Computed values

Compound & Case & Method & Remark & Result \\
\hline
ZnSe (F-43m) with a substitutional lithium concentration of 1.4×10²¹ cm⁻³ (6.25% of the zinc sublattice) & neutral dopants in a periodic supercell, undoped r2SCAN lattice parameters, without SOC & HSE06 on r2SCAN geometries & not checked against measurements & Fermi level below the valence band edge (undoped host with as many holes in jellium) 0.238 eV \\
BP (F-43m) with a substitutional silicon concentration of 2.7×10²¹ cm⁻³ (6.25% of the phosphorus sublattice) & neutral dopants in a periodic supercell, undoped r2SCAN lattice parameters, without SOC & TASK on r2SCAN geometries & not checked against measurements & Fermi level below the valence band edge (undoped host with as many holes in rigid bands) 0.623 eV; density of states at the Fermi level (undoped host with as many holes in rigid bands) 7e+21 per eV per cm³ \\
GaP (F-43m) with Mg on 1.56% of the Ga sites (3.9×10²⁰ cm⁻³) & periodic array of neutral dopants, at the undoped r2SCAN lattice, no spin-orbit coupling & TASK on r2SCAN geometries & not checked against measurements & Fermi level below the valence band edge (undoped host with as many holes in jellium) 0.145 eV \\
GaSb:Sn (F-43m, N_Sn = 5.5×10²⁰ cm⁻³, 3.12% of Sb sites) & regular array of uncharged dopant atoms, r2SCAN+rVV10-optimized cell of the undoped host, spin-orbit effects omitted & TASK on r2SCAN geometries & not checked against measurements & Fermi level below the valence band edge (undoped host with as many holes in jellium) 0.272 eV \\
Mg-doped InAlP2 (P-4m2, 6.25% of In sites substituted, 6.8×10²⁰ cm⁻³) & ordered alloy, neutral dopants in a periodic supercell, undoped r2SCAN lattice parameters, without SOC & DFT (r2SCAN) & not checked against measurements & Fermi level below the valence band edge (undoped host with as many holes in rigid bands) 0.213 eV; density of states at the Fermi level (undoped host with as many holes in rigid bands) 6.8e+21 per eV per cm³ \\
BP (F-43m) with a substitutional beryllium concentration of 2.7×10²¹ cm⁻³ (6.25% of the boron sublattice) & neutral dopants in a periodic supercell, undoped r2SCAN lattice parameters, without SOC & HSE06 on r2SCAN geometries & not checked against measurements & Fermi level below the valence band edge (undoped host with as many holes in jellium) 0.577 eV \\
Si (Fd-3m) with Be on 0.781% of the Si sites (3.9×10²⁰ cm⁻³) & periodic array of neutral dopants, at the undoped r2SCAN lattice, no spin-orbit coupling & TASK on r2SCAN geometries & not checked against measurements & Fermi level below the valence band edge 0.243 eV; Fermi level below the conduction band edge 1.161 eV \\
AlSb (F-43m) with Zn on 6.25% of the Al sites (1.1×10²¹ cm⁻³) & periodic array of neutral dopants, at the undoped r2SCAN+rVV10 lattice, no spin-orbit coupling & TASK on r2SCAN geometries & not checked against measurements & Fermi level below the valence band edge 0.263 eV; Fermi level below the conduction band edge 2.286 eV \\
bulk Si (Fd-3m) containing In_Si defects at a site fraction of 0.781% (3.9×10²⁰ cm⁻³) & neutral dopants in a periodic supercell, undoped r2SCAN lattice parameters, without SOC & TASK on r2SCAN geometries & not checked against measurements & Fermi level below the valence band edge 0.175 eV; Fermi level below the conduction band edge 1.077 eV \\
ZnSe (F-43m) with Na on 3.12% of the Zn sites (6.9×10²⁰ cm⁻³) & periodic array of neutral dopants, at the undoped r2SCAN lattice, no spin-orbit coupling & TASK on r2SCAN geometries & not checked against measurements & Fermi level below the valence band edge (undoped host with as many holes in rigid bands) 0.145 eV; density of states at the Fermi level (undoped host with as many holes in rigid bands) 7.2e+21 per eV per cm³ \\
SiGe (F-43m) with Zn on 6.25% of the Si sites (1.5×10²¹ cm⁻³) & ordered alloy, periodic array of neutral dopants, at the undoped r2SCAN lattice, no spin-orbit coupling & LAK on r2SCAN geometries & not checked against measurements; the band is ill-defined at some k-points; the Fermi level is uncertain & Fermi level below the valence band edge 0.702 eV; Fermi level below the conduction band edge 1.541 eV \\
AlAs:Be (F-43m, N_Be = 6.8×10²⁰ cm⁻³, 3.12% of Al sites) & neutral dopants in a periodic supercell, undoped r2SCAN lattice parameters, without SOC & LAK on r2SCAN geometries & not checked against measurements & Fermi level below the valence band edge (undoped host with as many holes in jellium) 0.146 eV \\